ordered CoGa0.2Al0.8 (P4/mmm); DFT (r2SCAN); states at the Fermi level per eV per atom of its element (Co 3d): 0.27; states at the Fermi level per eV per atom of its element (Ga 4s): 0.005; states at the Fermi level per eV per atom of its element (Ga 4p): 0.082; states at the Fermi level per eV per atom of its element (Al 3p): 0.082